{"formula": "InAl2AsSb2", "sg": "Cm", "xc": "GGA-PBEsol", "ρ [g cm⁻³]": 4.728, "nearest-neighbor distance averaged over all atoms [Å]": 2.567, "length of lattice vector a [Å]": 14.32, "unit cell dimension b [Å]": 4.317, "lattice parameter c [Å]": 6.107, "lattice parameter β (conventional cell) [°]": 115.0}
{"formula": "As2S3", "case": "sheet", "xc": "HSE06@PBE", "electron affinity (EA) [eV]": 4.10}